At the HSE level, the monoclinic Ga3Al3Sb2PAs3(010) surface (Cm, No. 8) (12.3 Å thick layer) shows an average distance from each atom to its closest neighbor of 2.447 angstrom, an extent of the slab's atomic coordinates along the surface normal of 11.09 angstrom and a closest atom–atom distance of 2.348 angstrom.